First-principles data

crystal  symmetry  theory  result  lab value
CsFeScTe3  No. 11  r2SCAN+rVV10  average electron effective mass 5.10 mₑ  -
BaSrAg2P2  P-3m1  r2SCAN+rVV10  ab-plane effective electron mass 0.57 mₑ; effective electron mass in the c direction 9.3 mₑ  -
NdMoReO8  No. 14  DFT (r2SCAN)  ratio of bulk to shear moduli (K/G) 1.48; speed of longitudinal sound waves 3.18 km s⁻¹; shear wave velocity 1.89 km s⁻¹; average sound speed v_avg 2.10 km s⁻¹; characteristic Debye temperature Θ 243 K; amorphous limit of the lattice thermal conductivity 0.59 W/mK  -
Rh6ZnIn5  No. 65  DFT (r2SCAN)  lightness (L*) 77; a* 0.00; CIELAB b* 5; C* value in CIELAB color space 5  -
calcite-type strontium carbonate  No. 167  r2SCAN shifted to the HSE06 gap  n_∞ 1.59; electronic dielectric constant 2.52; refractive index at a wavelength of 589 nm 1.60; birefringence in the long-wavelength limit 0.140; optical birefringence at 589 nm 0.148; Abbe number V_d 65  SrCO3 (aragonite type, Pnma): refractive index 1.62 (average over the principal directions); SrCO3 (strontianite, Pnma): size of the birefringence 0.148 (at 589 nm)
Na2BaTiSe4  I-42m  r2SCAN+rVV10  ab-plane effective electron mass 1.5 mₑ; effective electron mass in the c direction 2.8 mₑ  -
Sr2AmRuO6  P21/c  DFT (r2SCAN)  V_zz(Sr) -4.63 ×10²¹ V/m²; asymmetry parameter η of the Sr EFG tensor 0.25; Sr quadrupolar coupling constant C_Q (absolute value) 34.2 MHz; position of the highest-frequency peak in the strontium NQR spectrum 5.67 MHz; V_zz(Ru) 4.89 ×10²¹ V/m²; asymmetry parameter η of the Ru EFG tensor 0.80  -
TaCo3Ga2  No. 164  DFT (r2SCAN)  V_zz(Ta) 0.94 ×10²¹ V/m²; asymmetry parameter η of the Ta EFG tensor 0.00; Ta quadrupolar coupling constant C_Q (absolute value) 72.0 MHz; position of the highest-frequency peak in the tantalum NQR spectrum 15.4 MHz; V_zz(Ga) 0.54 ×10²¹ V/m²; asymmetry parameter η of the Ga EFG tensor 0.00  -